BeGaAsI (P-3m1) by HSE06+D3 → volume 23.6 Å³ per atom
+2% strained Rh3Ag/Rh(111) surface at 150 °C by RPBE → d-band centre -1.57 eV, lowest exchange energy with the second layer 1.10 eV, CO adsorption energy -1.73 eV
YZr2Po3Te3 (P-31m) by r2SCAN+rVV10 → volume 33.3 Å³ per atom
Cr³⁺ in K2LiAlF6 at P = 8 GPa by VASP and PySCF (embedded CASSCF) → ²E level 2.438 eV, Stokes shift of ⁴T2 0.298 eV, emission energy 1.720 eV
Rb2PdF4 (C2/m) by r2SCAN+rVV10 → volume 18.9 Å³ per atom
KCaBr3 (potassium calcium bromide) (Cmcm), interstitial H atom (H_{i}) by r2SCAN, against HSE06's band edges → interstitial hydrogen's donor level below the conduction-band bottom 2.52 eV, defect's acceptor level, above the valence-band top 3.18 eV, defect's deepest level, from the nearer band edge 2.52 eV
BaSr2S3 (I4/mmm) by r2SCAN → magnetic moment 0.00 μB per atom
K3LuSi2O7 (P63/mmc) by HSE06 → calculated band gap 5.21 eV
GaAs, doped with 10^17.8 cm⁻³ Be, grown at 850 °C with anion share 1 by our DFT code (r2SCAN) → log10 of the holes per cm³ 17.73, acceptor level 0.0202 eV, log10 of the solubility per cm³ 20.11, supersaturation -0.966 eV
Hg3PCl3 (P-3m1) by r2SCAN → density 6.55 g/cm³, energy above competing phases 25 meV/atom, cohesive energy 1.84 eV/atom
BaNi2Al9 (P6/mmm) by r2SCAN → magnetic moment 0.00 μB per atom
KZrTe2 (R-3m) by r2SCAN+rVV10 → density 5.16 g/cm³, energy above competing phases 5 meV/atom, cohesive energy 4.14 eV/atom, states at Fermi level 0.55 per eV per atom